{"formula": "tetragonal Ta2NbC3", "sg": "#139", "xc": "GGA-PBEsol", "a [Å]": 3.140, "c [Å]": 13.36, "density [g/cc]": 12.37, "avg. NN distance rNN [Å]": 2.207}
{"formula": "monoclinic SnGe3Te4", "sg": "#6", "case": "+1% (001) biaxial strain", "xc": "rev-vdW-DF2", "ΔE vs. the undeformed cell [meV/atom]": 1.188, "average of the two in-plane principal stresses (tension taken as positive) [GPa]": 0.757}
{"formula": "cubic SrTiO3", "sg": "Pm-3m", "case": "on the lattice of BaTiO3", "xc": "GGA-PBE", "calculated Eg [eV]": 1.71, "measured": "unstrained SrTiO3 (Pm-3m): band gap 3.2 eV (298 K)"}
{"formula": "orthorhombic NbMoN2", "sg": "#44", "case": "+3% (001) biaxial strain", "xc": "r²SCAN", "atomic volume [Å³/atom]": 10.9}
{"formula": "CuFeC2O6", "sg": "R-3", "xc": "PBE0", "highest spin moment of any atom [μB]": 4.055}
{"formula": "orthorhombic Pb2SnS2Te", "sg": "#71", "case": "-3% (001) biaxial strain", "xc": "GGA-PBE", "atomic volume [Å³/atom]": 27.8}
{"formula": "tetragonal AgGaHf2O6", "sg": "#123", "xc": "MS2", "D(E) averaged from about 0.2 eV below to about 0.2 eV above EF [states/eV per atom]": 0.412}
{"formula": "InGaO2", "case": "nanosheet", "xc": "GGA-PBEsol", "formation energy from the elements [eV atom⁻¹]": -1.25}
{"formula": "SrBiSbO6", "sg": "P312", "case": "at 20 GPa", "xc": "GGA-PBEsol", "atomic volume [Å³/atom]": 12.8}
{"formula": "monoclinic Ru4PtCu4Al3", "sg": "#8", "case": "+2% (001) biaxial strain", "xc": "GGA-PBE", "calculated Eg [eV]": 0.00}
{"formula": "ZnSO4", "sg": "F-43m", "xc": "GGA-PBEsol", "remark": "without LO-TO splitting", "ω_max(Γ) [cm⁻¹]": 1134}
{"formula": "hexagonal Sc3Al", "sg": "#194", "xc": "MS2", "D(E) averaged from about 0.2 eV below to about 0.2 eV above EF [states/eV per atom]": 1.457}